CoGa3 [No. 63] was studied in r2SCAN, where its n(Co 3d) per atom summed over filled states equals 8.0, its occupied Co 3d band center relative to the Fermi level equals -2.01 eV, its n(Ga 4s) per atom summed over filled states equals 1.1, its occupied Ga 4s band center relative to the Fermi level equals -6.31 eV, its n(Ga 4p) per atom summed over filled states equals 2.1 and its occupied Ga 4p band center relative to the Fermi level equals -4.46 eV.
Within r2SCAN, LaRh3Bi2 [P21/m] is found to have a DOS at the Fermi level (SOC included) of 0.59 per eV per atom.
AmIBr [Pnma] was studied in r2SCAN+rVV10, where its iodine electric field gradient (Vzz) equals -8.61 ×10²¹ V/m², its quadrupole asymmetry parameter for iodine equals 0.02, its magnitude of the I quadrupole coupling constant equals 143 MHz, its highest-frequency I NQR line equals 43.0 MHz, its bromine electric field gradient (Vzz) equals 5.71 ×10²¹ V/m² and its quadrupole asymmetry parameter for bromine equals 0.22.
Within HSE06, C30H28N6NiO4S2 [No. 2] is found to have a computed Eg^dir of 2.88 eV and a computed electronic band gap Eg with SOC included of 2.86 eV.
Within r2SCAN, Zr3Ti3NiSb2 [No. 189] is found to have a logarithmic derivative of the magnetic moment with respect to volume of 5.61 and a modulus of hydrostatic compression of 117 GPa.
Mg3Pt2Si4 [No. 12] was studied in r2SCAN, where its C44 equals 28.6 GPa, its C55 equals 58.4 GPa, its C66 equals 45.5 GPa, its C15 equals -30.2 GPa, its C25 equals -28.0 GPa and its C35 equals -36.5 GPa.
Within r2SCAN+rVV10, SrIn2Se4 [No. 70] is found to have a closest In–Se contact distance of 2.55 Å and a closest Sr–Se contact distance of 3.21 Å.
PbGeS3 [No. 14] was studied in r2SCAN+rVV10, where its E_above_hull equals 0.0 meV/atom, its cohesive energy equals 3.82 eV atom⁻¹, its mass per unit volume equals 5.02 g/cm³ and its DFT+SOC formation energy equals -0.496 eV atom⁻¹. When it is measured, the density is 5.05 g/cm³ (monoclinic).
5H-CaAlSi was studied in r2SCAN, where its absorption cross section per particle volume (C_abs/V) for a small sphere immersed in water, 400 to 700 nm equals 14 μm²/μm³ and its absorption cross section per particle volume (C_abs/V) for a small sphere immersed in water, 700 to 1350 nm equals 8.1 μm²/μm³.
Within r2SCAN, Ti5Si2C3 [No. 166] is found to have a density of states at the Fermi level of 0.28 per eV per atom.
Within r2SCAN, ZrIr [No. 63] is found to have a C11 of 263 GPa, a C12 of 142 GPa, a C13 of 188 GPa, a C22 of 287 GPa, a C23 of 156 GPa and a C33 of 285 GPa.
Mg7Ni2Cu2 [No. 12] was studied in r2SCAN, where its nickel electric field gradient (Vzz) equals 0.78 ×10²¹ V/m², its quadrupole asymmetry parameter for nickel equals 0.03, its magnitude of the Ni quadrupole coupling constant equals 3.05 MHz, its highest-frequency Ni NQR line equals 1.52 MHz, its copper electric field gradient (Vzz) equals -2.23 ×10²¹ V/m² and its quadrupole asymmetry parameter for copper equals 0.68.